## Mg4CdSnS6 in P2/m
GGA-PBEsol results
directional harmonic mean hole mass ⟨1/mh*⟩⁻¹: 0.529 m0
Voigt–Reuss–Hill shear modulus: 42.94 GPa
E_VRH: 108.1 GPa
isotropic Poisson ratio (VRH): 0.259
longitudinal sound velocity vl (polycrystalline): 5.887 km/s

## ZrSnPtS6 (zirconium tin platinum sulfide) in P3m1, (0001) plane strained biaxially by +0.5%
r2SCAN+D3(BJ) results
directional harmonic mean hole mass ⟨1/mh*⟩⁻¹: 1.448 m0
E_strain: 0.595 meV per atom
mean in-plane stress (negative in compression): 0.932 GPa

## C7H4BrNS in P21, 1.5 GPa
optB88-vdW results
directional harmonic mean hole mass ⟨1/mh*⟩⁻¹: 3.098 m0

## ZrMgLiNaSe4 in P2/m
GGA-PBEsol results
directional harmonic mean hole mass ⟨1/mh*⟩⁻¹: 0.415 m0

## Sr2Ta2O7 (strontium pyrotantalate) in C2/m
MS2 results
remark: doubtful
directional harmonic mean hole mass ⟨1/mh*⟩⁻¹: 1.718 m0

## anti-K2NiF4-type K4OBr2, uniaxial [110] strain of +3%, laterally clamped
GGA-PBEsol results
remark: doubtful
directional harmonic mean hole mass ⟨1/mh*⟩⁻¹: 1.499 m0

## C8H10N2 in P21/c, 4 GPa
r²SCAN results
directional harmonic mean hole mass ⟨1/mh*⟩⁻¹: 1.323 m0

## anti-Ruddlesden–Popper Ca4As2O in I4/mmm, (100) plane strained biaxially by -1.5%
vdW-DF-cx results
directional harmonic mean hole mass ⟨1/mh*⟩⁻¹: 0.350 m0

## Y2Zr2O7 (yttrium zirconate) in C2/m
r²SCAN results
remark: doubtful
directional harmonic mean hole mass ⟨1/mh*⟩⁻¹: 1.877 m0

## ZnAg2SiSSe3 in Cm, (001) plane strained biaxially by -1.2%
r²SCAN results
remark: doubtful
directional harmonic mean hole mass ⟨1/mh*⟩⁻¹: 0.544 m0

## AgCuC4N6 in Amm2
r²SCAN results
remark: doubtful
directional harmonic mean hole mass ⟨1/mh*⟩⁻¹: 6.681 m0

## TiSSe in I212121, -1% uniaxial strain along [010]
r²SCAN results
directional harmonic mean hole mass ⟨1/mh*⟩⁻¹: 0.985 m0
E_strain: 0.241 meV per atom
uniaxial stress (+ tensile, − compressive): -0.160 GPa

## PbBi2O6 in P-31m
GGA-PBEsol results
directional harmonic mean hole mass ⟨1/mh*⟩⁻¹: 0.575 m0
Voigt–Reuss–Hill shear modulus: 35.74 GPa
E_VRH: 93.90 GPa
C11: 176.3 GPa
C12: 97.02 GPa

## MgGeO3 in Pbca
rev-vdW-DF2 results
directional harmonic mean hole mass ⟨1/mh*⟩⁻¹: 6.149 m0

## AlBaGeH in P3m1, +1% uniaxial deformation along [0001]
TASK results
directional harmonic mean hole mass ⟨1/mh*⟩⁻¹: 0.954 m0

## C4H12I4N2 in P-1
rVV10 results
directional harmonic mean hole mass ⟨1/mh*⟩⁻¹: 1.360 m0

## Cd2Zn5S7 (cadmium zinc sulfide) in R3m
r²SCAN results
directional harmonic mean hole mass ⟨1/mh*⟩⁻¹: 0.520 m0

## CdBr3 in C2
GGA-PBEsol results
directional harmonic mean hole mass ⟨1/mh*⟩⁻¹: 1.929 m0
Voigt–Reuss–Hill shear modulus: 2.13 GPa
E_VRH: 5.32 GPa
isotropic Poisson ratio (VRH): 0.247
longitudinal sound velocity vl (polycrystalline): 1.235 km/s

## Zn4SnS3Se2 in Imm2
vdW-DF2 results
directional harmonic mean hole mass ⟨1/mh*⟩⁻¹: 1.114 m0

## Cs2TiF2I4 in C2/m
MN15-L results
directional harmonic mean hole mass ⟨1/mh*⟩⁻¹: 1.049 m0

## Cs3KAg2As2 (cesium potassium silver arsenide) in Pm, same cell size and shape as Cs3KAg2P2
DFT-LDA results
directional harmonic mean hole mass ⟨1/mh*⟩⁻¹: 1.595 m0

## Rb3TaS4 (rubidium tantalum sulfide) in I-43m, same cell size and shape as Rb3TaSe4
r²SCAN results
directional harmonic mean hole mass ⟨1/mh*⟩⁻¹: 1.836 m0

## Ag3CoC6N6 in P-31m
r²SCAN results
remark: doubtful: two programs disagree under PBEsol
directional harmonic mean hole mass ⟨1/mh*⟩⁻¹: 1.155 m0

## Ti2AgLi3Cs4Te8 in C2, (001) plane strained biaxially by -2%
GGA-PBEsol results
directional harmonic mean hole mass ⟨1/mh*⟩⁻¹: 0.750 m0
E_strain: 2.708 meV per atom
mean in-plane stress (negative in compression): -0.602 GPa

## BaBi2Al2O7 (barium bismuth aluminum oxide) in R32
r²SCAN results
remark: doubtful
directional harmonic mean hole mass ⟨1/mh*⟩⁻¹: 1.742 m0

## CsScTe2O8 in P-3m1, same cell size and shape as ScCsSe2O8
GGA-PBEsol results
remark: doubtful
directional harmonic mean hole mass ⟨1/mh*⟩⁻¹: 2.787 m0

## Y3AsS3 in Cm, same cell size and shape as In3AsS3
GGA-PBEsol results
remark: doubtful
directional harmonic mean hole mass ⟨1/mh*⟩⁻¹: 1.621 m0

## Al2In2STe3 in P3m1
r2SCAN+D3(BJ) results
directional harmonic mean hole mass ⟨1/mh*⟩⁻¹: 0.297 m0

## HgLi2SiSSe3 in P1, 50% unlike-species pairs, P1 ordering
GGA-PBEsol results
remark: doubtful
directional harmonic mean hole mass ⟨1/mh*⟩⁻¹: 0.755 m0

## Mg2P2O7 (dimagnesium diphosphate) in P21/c, same cell size and shape as Fe2P2O7
PBEsol+U results
directional harmonic mean hole mass ⟨1/mh*⟩⁻¹: 3.158 m0

## Li5PO in P4/mmm
WC results
directional harmonic mean hole mass ⟨1/mh*⟩⁻¹: 0.381 m0

## C4H8N2O2Se in P-1, (010) plane strained biaxially by -0.5%
r2SCAN+D3(BJ) results
remark: doubtful
directional harmonic mean hole mass ⟨1/mh*⟩⁻¹: 3.393 m0